First-principles data

Within rev-vdW-DF2, adsorbed (CH3)2NNH2 on Mo(110) with preadsorbed Br at 5.3 atoms/nm² (simulation cell of 1.12 nm² in the surface plane) (remark: this method missed its lab check on clean surfaces) is found to have an E$_{ads}$ (negative if bound) of -1.10 eV and a weakening of adsorption relative to the clean surface (positive if weaker) of 0.68 eV.
Within r2SCAN molecular dynamics, the recoil ejection of AlF(OH) from the surface of amorphous Al$_{2}$O$_{3}$ bearing OH, reconstructed and then loaded with 0.9 HF per square nanometre (kick along the outward normal to the group AlF(OH) as a whole, which has 2 Al-O bonds to the surface and whose Al lies 2.05 Å below the highest atom, 1.11 nm² cell at 0 K, one trajectory after a recoil of 16.22 eV) (remark: a learned potential made the glass) is found to have a spin magnetic moment within the atom-centered spheres of the AlF(OH) at 7.7 fs into the trajectory of 0.00 μB, a spin magnetic moment within the atom-centered spheres of the AlF(OH) at 15.67 fs into the trajectory of 0.00 μB, a spin magnetic moment within the atom-centered spheres of the AlF(OH) at 24.06 fs into the trajectory of 0.00 μB, a spin magnetic moment within the atom-centered spheres of the AlF(OH) at 32.89 fs into the trajectory of 0.00 μB, a spin magnetic moment within the atom-centered spheres of the AlF(OH) at 43.39 fs into the trajectory of 0.00 μB and a spin magnetic moment within the atom-centered spheres of the AlF(OH) at 55.39 fs into the trajectory of 0.00 μB.
the elementary step OC(O)CHC(O)O* + O* → OC(O)CC(O)O* + OH* on Pt(111) was studied in harmonic transition-state theory on r2SCAN+rVV10//rev-vdW-DF2 (remark: the same calculation in rev-vdW-DF2 missed its lab check on barriers), where its log10 of the forward rate coefficient in s⁻¹ per surface site at 200 °C, for unit coverages of the reactants equals -3.3, its log10 of the forward rate coefficient in s⁻¹ per surface site at 300 °C, for unit coverages of the reactants equals -0.4, its log10 of the forward rate coefficient in s⁻¹ per surface site at 400 °C, for unit coverages of the reactants equals 1.6 and its log10 of the site-normalized backward rate constant in s⁻¹ at unit coverages, 300 °C equals 1.3.
Hf(CH2)(CH3)Cp2 adsorbed on Hf/N-terminated HfN(100) was studied in RPBE//rev-vdW-DF2 (remark: the same calculation in rev-vdW-DF2 missed its lab check), where its formation energy, ΔE$_{form}$, using solid Hf, CH$_{4}$ gas and H$_{2}$ gas as references equals 12.85 eV.
Chromium on the aluminum site (Cr$_{Al}$) in Al$_{2}$SbAs in P-4m2 (an ordered alloy) was studied in r2SCAN+rVV10, where its number of singly occupied orbitals in the +1 charge state equals 2, its number of singly occupied orbitals in the 0 charge state equals 3, its number of singly occupied orbitals in the -1 charge state equals 4, its on-site magnetic moment of Cr in the +1 charge state, integrated over the PAW sphere equals 2.91 μB, its on-site magnetic moment of Cr in the 0 charge state, integrated over the PAW sphere equals 3.11 μB and its on-site magnetic moment of Cr in the -1 charge state, integrated over the PAW sphere equals 3.38 μB.
the reaction CH3CH2I* → C2H5* + I* on Ru(0001) precovered with 5.9 Cl per nm² (1.02 nm² cell) was studied in harmonic transition-state theory on rev-vdW-DF2 (remark: this method missed its lab check on clean surfaces' barriers), where its log10 of the forward rate constant in s⁻¹ at 200 °C equals 2.4, its log10 of the forward rate constant in s⁻¹ at 300 °C equals 4.2, its log10 of the forward rate constant in s⁻¹ at 400 °C equals 5.5 and its log10 of the site-normalized backward rate constant in s⁻¹ at unit coverages, 300 °C equals -3.3.
Within TASK on r2SCAN geometries, Pb-doped 4H-SiC (P6₃mc, 1.56% of C sites substituted, 7.6×10²⁰ cm⁻³) (periodic array of neutral dopants, site beside 4 Si (hexagonal), at the undoped r2SCAN lattice, site symmetry 3m, no spin-orbit coupling) (remark: not checked against measurements; another form is close in energy, and other methods may prefer it) is found to have a number of delocalized host-band carriers per dopant atom of 0.00.
The aluminum–titanium complex (Al$_{Si}$–Ti$_{Hf}$) in hafnium orthosilicate (HfSiO$_{4}$) in I4$_{1}$/amd (charge +1, spin 1, about C1 symmetry, nucleus: Si with 4 O at 1.60 to 1.65 Å, 3.47 Å from the atom with the most spin) was studied in r2SCAN on HSE06 geometries, where its atomic spin population (Voronoi partitioning) equals -0.004 electrons.